DFT results

## amorphous InGaZnO4 (cooled at 270 K/ps), O atom (bonded to 1 In, 1 Ga and 2 Zn; 2.73 Å from the defect) at interstitial H (charge -1; as a hydroxyl; nearest metals Zn at 2.3 Å, In at 2.5 Å, In at 2.6 Å, In at 2.7 Å and In at 2.9 Å)
LAK on r²SCAN geometries results
remark: such values missed their lab check; a learned potential made the glass; metals trap two of the electrons, and in HSE06 such forms are almost never as stable as charge +1
NQCC C_Q for ¹⁷O: -4.18 MHz

## amorphous In-Zn-O with In:Zn = 1:3, O atom (bonded to 2 In and 2 Zn; 2.78 Å from the defect) at an O vacancy (charge 0; the missing O was bonded to 2 In and 2 Zn; nearest metals In at 1.7 Å, Zn at 2.3 Å, In at 2.5 Å, Zn at 2.6 Å and Zn at 3.1 Å)
LAK on r²SCAN geometries results
remark: such values missed their lab check; a learned potential made the glass; it may ionize in a larger cell; includes a lasting rearrangement of the glass; the sign means little, as η is near 1
NQCC C_Q for ¹⁷O: 3.45 MHz

## amorphous In-Zn oxide (In:Zn = 1:1), O atom (bonded to 4 In; 2.77 Å from the defect) at interstitial H (charge -1; as H on metal; nearest metals In at 1.7 Å, In at 1.9 Å, In at 2.7 Å, In at 2.8 Å and In at 3.4 Å)
r2SCAN meta-GGA results
remark: such values missed their lab check; a learned potential made the glass; usually not the lowest form at this charge
NQCC C_Q for ¹⁷O: 2.02 MHz
asymmetry parameter η of the electric field gradient tensor: 0.52

## Ga2O3 in the amorphous phase, O atom (bonded to 4 Ga at 1.98 to 2.15 Å), defect-free, quenched sample 2
r2SCAN meta-GGA results
remark: such values missed their lab check; a learned potential made the glass; the sign means little, as η is near 1
NQCC C_Q for ¹⁷O: 2.65 MHz
asymmetry parameter η of the electric field gradient tensor: 0.92

## amorphous In-Ga oxide (In:Ga = 1:1), O atom (bonded to 1 In and 2 Ga; 2.66 Å from the defect) at interstitial H (charge -1; as a hydroxyl; nearest metals Ga at 2.4 Å, In at 2.6 Å, Ga at 2.9 Å, Ga at 3.0 Å and Ga at 3.1 Å)
HSE06 on r²SCAN geometries results
remark: such values missed their lab check; a learned potential made the glass; metals trap two of the electrons, and in HSE06 such forms are almost never as stable as charge +1; includes a lasting rearrangement of the glass
NQCC C_Q for ¹⁷O: 4.76 MHz

## amorphous In-Ga-Zn oxide (In:Ga:Zn = 1:3:2), O atom (bonded to 2 Ga and 1 Zn; 3.58 Å from the defect) at interstitial H (charge +1; as a hydroxyl; nearest metals Ga at 2.4 Å, Ga at 2.5 Å, Ga at 2.5 Å, Ga at 2.7 Å and In at 3.2 Å)
LAK on r²SCAN geometries results
remark: such values missed their lab check; a learned potential made the glass
NQCC C_Q for ¹⁷O: 4.99 MHz

## amorphous In-Ga-Zn-O (In:Ga:Zn = 1:1:4), O atom (bonded to 2 Ga and 1 Zn; 2.80 Å from the defect) at an O vacancy holding two H (charge 0; as two H on metals; the missing O was bonded to 1 Ga and 2 Zn; nearest metals Zn at 1.8 Å, Zn at 1.9 Å, Ga at 2.4 Å, Zn at 3.3 Å and Ga at 3.3 Å)
HSE06 on r²SCAN geometries results
remark: such values missed their lab check; a learned potential made the glass
NQCC C_Q for ¹⁷O: 5.03 MHz

## amorphous In-Ga-Zn oxide (In:Ga:Zn = 5:1:3), O atom (bonded to 4 In; 3.93 Å from the defect) at interstitial H (charge -1; as a hydroxyl; nearest metals Zn at 2.4 Å, Zn at 2.5 Å, In at 2.5 Å, In at 2.9 Å and In at 3.3 Å)
HSE06 on r²SCAN geometries results
remark: such values missed their lab check; a learned potential made the glass; it may ionize in a larger cell; metals trap two of the electrons, and in HSE06 such forms are almost never as stable as charge +1; includes a lasting rearrangement of the glass
NQCC C_Q for ¹⁷O: -1.51 MHz

## amorphous In-Ga-Zn oxide (In:Ga:Zn = 2:1:2), O atom (bonded to 2 In and 1 Ga at 1.99 to 2.11 Å), defect-free, quenched sample 4
HSE06 on r²SCAN geometries results
remark: such values missed their lab check; a learned potential made the glass
NQCC C_Q for ¹⁷O: 6.15 MHz

## amorphous In-Ga-O with In:Ga = 3:1, O atom (bonded to 2 In and 2 Ga at 1.91 to 2.27 Å), defect-free, quenched sample 1
r2SCAN meta-GGA results
remark: such values missed their lab check; a learned potential made the glass
NQCC C_Q for ¹⁷O: -2.16 MHz
asymmetry parameter η of the electric field gradient tensor: 0.52

## amorphous In-Ga-Zn-O (In:Ga:Zn = 4:1:1), O atom (bonded to 1 In, 1 Ga and 1 Zn; 3.58 Å from the defect) at interstitial H (charge +1; as a hydroxyl; nearest metals In at 2.7 Å, In at 2.8 Å, In at 2.9 Å, In at 3.0 Å and In at 3.1 Å)
LAK on r²SCAN geometries results
remark: such values missed their lab check; a learned potential made the glass; includes a lasting rearrangement of the glass
NQCC C_Q for ¹⁷O: 3.97 MHz

## amorphous In-Ga-Zn-O (In:Ga:Zn = 1:4:1), O atom (bonded to 1 In and 2 Ga; 3.11 Å from the defect) at an O vacancy (charge 0; the missing O was bonded to 1 In and 2 Ga; nearest metals Ga at 1.3 Å, Ga at 1.7 Å, In at 2.5 Å, Ga at 3.1 Å and Ga at 3.4 Å)
r2SCAN meta-GGA results
remark: such values missed their lab check; a learned potential made the glass
NQCC C_Q for ¹⁷O: 6.00 MHz
asymmetry parameter η of the electric field gradient tensor: 0.13

## amorphous In-Ga-O with In:Ga = 2:1, O atom (bonded to 2 In and 1 Ga at 1.85 to 2.10 Å), defect-free, quenched sample 1
HSE06 on r²SCAN geometries results
remark: such values missed their lab check; a learned potential made the glass
NQCC C_Q for ¹⁷O: 5.68 MHz

## amorphous In-Ga-Zn-O (In:Ga:Zn = 2:2:1), O atom (bonded to 1 In, 1 Ga and 2 Zn at 1.88 to 2.16 Å), defect-free, quenched sample 2
r2SCAN meta-GGA results
remark: such values missed their lab check; a learned potential made the glass
NQCC C_Q for ¹⁷O: 2.10 MHz
asymmetry parameter η of the electric field gradient tensor: 0.56

## amorphous In-Ga-Zn-O (In:Ga:Zn = 1:3:6), O atom (bonded to 1 In and 3 Zn; to 3 Zn without the defect; 3.48 Å from the defect) at interstitial H (charge -1; as a hydroxyl; nearest metals Zn at 2.5 Å, Zn at 2.6 Å, Zn at 2.7 Å, Ga at 2.8 Å and Ga at 2.8 Å)
r2SCAN meta-GGA results
remark: such values missed their lab check; a learned potential made the glass; metals trap two of the electrons, and in HSE06 such forms are almost never as stable as charge +1
NQCC C_Q for ¹⁷O: 3.26 MHz
asymmetry parameter η of the electric field gradient tensor: 0.83

## amorphous In-Zn-O with In:Zn = 2:1, O atom (bonded to 2 In and 2 Zn at 2.00 to 2.16 Å), defect-free, quenched sample 2
HSE06 on r²SCAN geometries results
remark: such values missed their lab check; a learned potential made the glass
NQCC C_Q for ¹⁷O: -2.03 MHz

## amorphous In-Ga-Zn oxide (In:Ga:Zn = 1:2:1), O atom (bonded to 1 In and 2 Ga; 2.76 Å from the defect) at an O vacancy holding one H (charge +1; as H on metal; the missing O was bonded to 1 In, 2 Ga and 1 Zn; nearest metals Zn at 1.9 Å, In at 2.0 Å, Ga at 2.4 Å, Ga at 2.9 Å and Ga at 3.2 Å)
LAK on r²SCAN geometries results
remark: such values missed their lab check; a learned potential made the glass; includes a lasting rearrangement of the glass
NQCC C_Q for ¹⁷O: 5.09 MHz

## amorphous In-Zn oxide (In:Zn = 1:2), O atom (bonded to 2 In and 2 Zn; 3.97 Å from the defect) at an O vacancy holding one H (charge -1; as H on metal; the missing O was bonded to 1 In and 3 Zn; nearest metals In at 1.9 Å, Zn at 1.9 Å, Zn at 2.3 Å, Zn at 2.4 Å and Zn at 3.6 Å)
r2SCAN meta-GGA results
remark: such values missed their lab check; a learned potential made the glass; it may ionize in a larger cell; metals trap two of the electrons, and in HSE06 such forms are almost never as stable as charge +1
NQCC C_Q for ¹⁷O: 3.85 MHz
asymmetry parameter η of the electric field gradient tensor: 0.44

## amorphous In-Ga-Zn-O (In:Ga:Zn = 5:1:6), O atom (bonded to 2 In and 2 Zn; 2.74 Å from the defect) at an O vacancy (charge +2; the missing O was bonded to 2 In and 2 Zn; nearest metals Zn at 2.3 Å, In at 2.4 Å, Zn at 2.5 Å, In at 2.6 Å and Zn at 3.0 Å)
r2SCAN meta-GGA results
remark: such values missed their lab check; a learned potential made the glass; the sign means little, as η is near 1
NQCC C_Q for ¹⁷O: 1.90 MHz
asymmetry parameter η of the electric field gradient tensor: 0.96

## amorphous In-Ga-Zn oxide (In:Ga:Zn = 3:1:1), O atom (bonded to 2 Ga and 1 Zn; 3.47 Å from the defect) at an O vacancy holding two H (charge 0; as two H on metals; the missing O was bonded to 1 In and 3 Zn; nearest metals Zn at 1.9 Å, Zn at 2.1 Å, In at 2.1 Å, Zn at 2.8 Å and Zn at 3.3 Å)
LAK on r²SCAN geometries results
remark: such values missed their lab check; a learned potential made the glass
NQCC C_Q for ¹⁷O: 4.02 MHz

## amorphous In-Ga-Zn-O (In:Ga:Zn = 2:1:1), O atom (bonded to 4 In; to 2 In and 1 Ga without the defect; 2.58 Å from the defect) at interstitial H (charge -1; as H on metal; nearest metals Ga at 1.5 Å, In at 2.3 Å, In at 2.9 Å, In at 3.1 Å and In at 3.3 Å)
HSE06 on r²SCAN geometries results
remark: such values missed their lab check; a learned potential made the glass; usually not the lowest form at this charge; includes a lasting rearrangement of the glass
NQCC C_Q for ¹⁷O: 2.02 MHz

## amorphous In-Ga-Zn oxide (In:Ga:Zn = 3:1:2), O atom (bonded to 2 In and 1 Ga; 2.63 Å from the defect) at an O vacancy holding one H (charge +1; as H on metal; the missing O was bonded to 3 In and 1 Zn; nearest metals Zn at 1.8 Å, In at 2.1 Å, In at 2.5 Å, In at 2.6 Å and Zn at 3.6 Å)
r2SCAN meta-GGA results
remark: such values missed their lab check; a learned potential made the glass
NQCC C_Q for ¹⁷O: 4.64 MHz
asymmetry parameter η of the electric field gradient tensor: 0.35

## amorphous Ga-Zn-O with Ga:Zn = 1:1, O atom (bonded to 2 Ga and 1 Zn at 1.81 to 1.99 Å), defect-free, quenched sample 2
LAK on r²SCAN geometries results
remark: such values missed their lab check; a learned potential made the glass
NQCC C_Q for ¹⁷O: 5.70 MHz